Simulation summary

## F-43m SiGe(110) on P-3m1 SrMg2Sb2(0001)
r2SCAN+rVV10 with HSE06 band edges results
band offset VBM(SiGe) − VBM(SrMg2Sb2): 0.31 eV
band offset CBM(SiGe) − CBM(SrMg2Sb2): 0.03 eV